Calculations on the gas-phase reaction Te(tBu)2 + HF → Te(tBu)F + isobutane with CCSD(T)//PBE0-D3(BJ) (remark: not checked against measurements; the barrier from the reactants' complex may be much higher) yield an activation enthalpy at 298 K (one step, from separated reactants) of 213.0 kJ/mol. Calculations on the gas-phase oxidative addition IrCp(CO) + NH3 → IrH(NH2)Cp(CO) with r²SCAN-D4//ωB97X-D3(BJ) (remark: the same calculation in ωB97M-V missed its lab check on activation energies; strong spin-orbit coupling is left out) yield an activation enthalpy at 298 K (from separated reactants, singlet path) of -52.8 kJ/mol. With optB88-vdW//PBE0-D3(BJ), we obtain for the gas-phase reaction SiCl3CH2CHCH2 → CH2CHCH2Cl + SiCl2 (remark: the same calculation in ωB97M-V missed its lab check on main-group barriers; the saddle lies below the separated products) an activation enthalpy at 298 K (one step) of 276.2 kJ/mol. With ωB97M(2)//PBE0-D3(BJ), we obtain for the gas-phase reaction SiF3N(CH3)2 → CH3NCH2 + SiHF3 (remark: the same calculation in ωB97M-V missed its lab check on main-group barriers) an activation enthalpy at 298 K (one step) of 332.1 kJ/mol. Calculations on the gas-phase oxidative addition Ru(CO)4 + NH3 → RuH(NH2)(CO)4 with PBE0-D3(BJ)//ωB97X-D3(BJ) (remark: the same calculation in ωB97M-V missed its lab check on activation energies) yield an activation enthalpy at 298 K (from separated reactants, singlet path) of 82.5 kJ/mol. With PW6B95-D3(BJ)//ωB97X-D3(BJ), we obtain for the gas-phase reaction Hf(N(CH3)2)3Cp + C6H5OH → Hf(OC6H5)(N(CH3)2)3 + CpH (second reactant: a molecular model of a phenolic hydroxyl; surface modeled: an oxidised carbon mask, or a resist) (remark: not checked against measurements) an activation enthalpy at 298 K (from separated reactants, singlet path) of 51.9 kJ/mol. With r²SCAN-D4//ωB97X-D3(BJ), we obtain for the gas-phase reaction Hf(CH3)2Cp2 + Si(NH2)4 → Hf(CH3)(NH2)Cp2 + Si(CH3)(NH2)3 (second reactant: a molecular model of an amino group; surface modeled: silicon nitride) (remark: not checked against measurements; another of the model's groups binds in the highest saddle, which may lie too low) an activation enthalpy at 298 K (from separated reactants, singlet path) of 94.4 kJ/mol. Calculations on the gas-phase reaction Si(nBu)F3 → SiHF3 + C4H8 (C4H8: 1-butene) with PBE0-D3(BJ) (remark: not checked against measurements) yield an activation enthalpy at 298 K (one step) of 318.7 kJ/mol and an activation entropy at 298 K and 1 bar (one step) of -5 J/(mol K). With PBE0-D3(BJ)//ωB97M-V, we obtain for the gas-phase reaction AsH2Br → AsH + HBr (remark: not checked against measurements; the products need a change of spin) an activation enthalpy at 298 K (one step) of 219.7 kJ/mol. With ωB97M(2)//PBE0-D3(BJ), we obtain for the gas-phase reaction cyclo[CH2CHCHCH2CHCHCHCH] → cyclo[CHCHCHCHCHCHCHCH] + H2 (remark: the same calculation in ωB97M-V missed its lab check on main-group barriers) an activation enthalpy at 298 K (one step) of 304.2 kJ/mol. Calculations on the gas-phase reaction ZnMe(OMe) → ZnHMe + HCHO with CCSD(T)//PBE0-D3(BJ) (remark: not checked against measurements) yield an activation enthalpy at 298 K (one step) of 155.4 kJ/mol. With PW6B95-D3(BJ)//ωB97X-D3(BJ), we obtain for the gas-phase reaction MoCl5 + Si(OH)(OSiH3)3 → Mo(OSi(OSiH3)3)Cl4 + HCl (second reactant: a molecular model of a lone silanol; surface modeled: silica) (remark: not checked against measurements) an activation enthalpy at 298 K (from separated reactants, doublet path) of -10.1 kJ/mol.